First-principles data

DFT (PBEsol) run on In4Ga2P3As3 (space group Cm, monoclinic), uniaxially strained by -1% along [001] (remark: doubtful: the gap is so narrow that the bands may be inverted) finished: mean electron effective mass = 0.02 electron masses